DFT results

crystal  system  functional  remark  result
bare C54-TiSi2(001)  surface Ti atom (bonded to H and 8 Si; 0.1 Å above the adsorbate-free surface's top heavy atom) beside intact adsorbed SiH4, coverage 0.64 per nm²  r2SCAN ΔSCF on r2SCAN+rVV10 geometries  its lab check passed, but had no case like this; the thin slab distorts; the surface is metastable, as it has a lower form  core-level Ti 2p3/2 binding-energy shift (relative to the substrate's own line) 0.59 eV; initial-state part of the Ti 2p3/2 shift (relative to the substrate's own line) 0.91 eV; final-state (screening) part of the Ti 2p3/2 shift (relative to the substrate's own line) -0.32 eV
TiN(111) with a complete O monolayer at the would-be N positions and 1/3 ML of H bound to O  Ti atom (bonded to 4 Cl, and to O of the surface) of intact adsorbed TiCl4, coverage 1.08 × 10¹⁴ cm⁻²  r2SCAN ΔSCF on r2SCAN+rVV10 geometries  its lab check passed, but had no case like this; an idealized termination; less sure for a transition metal in a compound  core-level Ti 2p3/2 binding-energy shift (relative to the substrate's own line) 1.45 eV; initial-state part of the Ti 2p3/2 shift (relative to the substrate's own line) 1.58 eV; final-state (screening) part of the Ti 2p3/2 shift (relative to the substrate's own line) -0.13 eV
clean (101) face of TiO2 in the anatase structure  surface Ti atom (bonded to 5 O, and to Cl of the adsorbate; 0.7 Å below the adsorbate-free surface's top heavy atom; one of 3 alike) beside the adsorbed product of the step HfCl4 → HfCl3* + Cl*, coverage 0.86 × 10¹⁴ cm⁻²  HSE06 ΔSCF on r2SCAN+rVV10 geometries  its lab check passed, but had no case like this; the product may have lower forms; less sure, as electrons probably drifted into a level that the hole pulls down; less sure for a transition metal in a compound  core-level Ti 2p3/2 binding-energy shift (relative to the substrate's own line) 0.02 eV
bare Cu(111)  Ti atom (bonded to 4 Br, and to 3 Cu of the surface) of intact adsorbed TiBr4, coverage 1.14 per nm²  RPBE ΔSCF on r2SCAN+rVV10 geometries  not checked against measurements; less sure for a transition metal in a compound  core-level Ti 2p3/2 binding-energy shift (relative to Ti bonded to 4 Br in gaseous TiBr4, after adding the adsorbate-free surface's work function) -4.35 eV